First-principles data

optB86b-vdW gives a bilayer of α-In2Se3-type Ga2Te3 (fourfold side up) on α-In2Se3-type Ga2Te3 (fourfold side down) in AbBcA CaBbC stacking (atomic planes listed from the bottom, A/B/C for anions and a/b/c for cations) (remark: not checked against measurements; rough, as the gap is nearly or fully closed; a layer's own planes slip at some shifts, so it may keep its form only by symmetry; a layer's own planes begin to slip between the stable stackings; sensitive to the choice of valence shells) an energy relative to the AbBcA BcAaB stacking of 24.19 meV per unit cell.